| Crystal | System | Theory | Remark | Theoretical mean energy of the second-lowest impurity band in the gap (above the valence band edge) [eV] | Theoretical bottom of the second-lowest impurity band in the gap (above the valence band edge) [eV] | Theoretical top of the second-lowest impurity band in the gap (above the valence band edge) [eV] | Filling of the second-lowest impurity band in the gap [%] | Share on I of the second-lowest impurity band in the gap [%] | Share on I's neighbors of the second-lowest impurity band in the gap [%] |
|---|---|---|---|---|---|---|---|---|---|
| β-Ga$_2$O$_3$:I (C2/m) with [I] = 3.2×10²¹ cm⁻³ (5.56% of the O sites) | periodic array of neutral dopants, site beside 3 Ga (1 of them tetrahedral), at the undoped r2SCAN lattice, no spin-orbit coupling | r2SCAN meta-GGA | not checked against measurements; the valence band edge is ill-defined | 0.54 | 0.36 | 0.85 | 100 | 37 | 5 |